According to HISS, carbon on oxygen's site with extra hydrogen near the interface of amorphous SiO2 on amorphous InGaZnO4, model 2 (1.9 Å into the amorphous InGaZnO4 from interface 1) (remark: one site in one model; a metastable level in HSE06; includes a wider rearrangement of the stack; an unsure charge correction; its depth differs with its charge; the same calculation in HSE06 missed its lab check) has a (+4/+3) charge transition level above the VBM of amorphous InGaZnO4 of 2.39 eV.